Computed values

orthorhombic Cd3SSeTe [Imm2], S_Se⁰ center, simulation box of 30 atoms | LDA | theoretical gap between filled and empty levels: 0.190 eV